First-principles data

According to DFT (PBEsol), Ta2TiVN4 (P4mm) has an average volume per atom of 9.8 Å³/atom.

At the PET-OMat-S (machine-learned potential) level, TiRhP (F-43m) (remark: without LO-TO splitting) shows a highest-frequency Γ mode without LO–TO splitting of 278 cm⁻¹.

At the optPBE-vdW level, Nb3RuCN3 (Pm) shows an enthalpy of formation of -0.70 eV/atom.

At the DFT-LDA level, Mg5In (R32) shows an average volume per atom of 21.3 Å³/atom.